- Zr3Hf2NbN6 (zirconium hafnium niobium nitride) in P3m1, #156: PBEsol+DMFT calculated electronic band gap 0.00 eV
- ZnCd4In2S8 (zinc cadmium indium sulfide) in I-4m2, #119: PBEsol+D3 directionally averaged hole effective mass (harmonic mean) 0.445 m0
- KCd2AlSe4 (potassium cadmium aluminum selenide) in I-4, #82, under 2 GPa: DSH calculated minimum direct energy gap 2.778 eV
- Sn2Ge4Se2TeS3 in Cm: optB86b-vdW (remark: doubtful: it includes the strain energy of another functional's geometry) ΔH_mix relative to SnGe2SeTe2 (P3m1) and SnGe2SeS2 (P3m1) 18.90 meV atom⁻¹
- Y3Te2Se in P-3m1, #164: DFT (PBEsol) lowest zone-center optical phonon frequency (negative if imaginary) 89.03 cm^-1
- Ga2Al3As5 in Cm: DFT (PBEsol) formation energy from the elements -0.39 eV/atom
- Lu2Al2GaN5 (lutetium aluminum gallium nitride) in R-3m, #166, -1.2% strain applied along the [1-100] axis: DFT (PBEsol) calculated electronic band gap 0.92 eV
- CaAuRuSi2 (calcium gold ruthenium silicide) in I-4m2, #119: HSE06 hybrid DFT formation energy from the elements -0.58 eV/atom